First-principles data

compound	symmetry	case	functional	remark	result
wurtzite Si0.5Ge0.5	-	-	PBEsol	doubtful: it includes the strain energy of another functional's geometry	energy of formation 0.03 eV/atom
Sb2SSeTe	-	neutral V_Se defect in a sheet, simulation box of 35 atoms	PBE	doubtful	electron affinity 4.89 eV
ordered MoS1.25Se0.75	P3m1, no. 156	neutral V_S defect (site 4 of 5), 36-site supercell, all Δμ = 0 relative to the elemental phases	PBE+D3(BJ)	-	defect formation energy 3.35 eV
Cu2TlTe2	I4/mmm, no. 139	neutral Tl_Cu defect, simulation box of 25 atoms	PBEsol	-	density of states within about 0.4 eV of the Fermi level 0.375 states/eV per atom
Ge5SiN8	F-43m	-	MACE-MPA-0 (machine-learned potential)	-	shear modulus (Hill average) 165.5 GPa; Young's modulus (Hill average) 393.6 GPa; elastic constant C11 359.5 GPa; elastic constant C12 136.8 GPa; elastic constant C44 215.9 GPa
PdCrSb2	P-3m1, no. 164	(10-10) slab, slab thickness = 7.1 Å	PBEsol	-	net moment 0.78 μB/atom
2H-niobium disulphide	-	freestanding sheet, number of layers: 2	LDA	-	cleavage energy 0.26 J/m2
ScN	-	(001) film, about 14 Å thick	PBEsol	-	work function 3.71 eV